Computed values

* Hf2Ir2Sn in P4/mbm, #127: r2SCAN mean Bader basin volume (Hf) 12.7 Å³, mean Bader basin volume (Ir) 22.7 Å³, mean Bader basin volume (Sn) 22.5 Å³
* I7STa3 in P3m1, #156: r2SCAN+rVV10 volume 31 Å³ per atom
* Ti3NiPd3 in C2/m: r2SCAN formation energy -0.5 eV per atom
* K2LiPaO4 in P2/m: r2SCAN with spin–orbit coupling valence spin splitting 0.00 meV, valence spin splitting coefficient α 0.00 eV Å, conduction spin splitting 0.00 meV, conduction spin splitting coefficient α 0.00 eV Å
* AgLuRaS3 in C2/m, #12: r2SCAN hole mass (along b) 0.38 m_e, hole mass (along c) 0.80 m_e, hole mass (normal to the bc plane) 14 m_e
* NaBrF4 in I4/mcm: r2SCAN shifted to the HSE06 gap refractive index at long wavelengths 1.67, electronic permittivity 2.79, refractive index at 589 nm 1.70, birefringence at long wavelengths 0.207, birefringence at 589 nm 0.222, Abbe number 32
* BrI4In4 in C2/m, #12: r2SCAN+rVV10 band centre from the Fermi level (filled shells, Br 4p) -3.49 eV
* ZrIr5 in Cmmm: r2SCAN mean Bader charge (Zr) 1.86 e, mean Bader charge (Ir) -0.37 e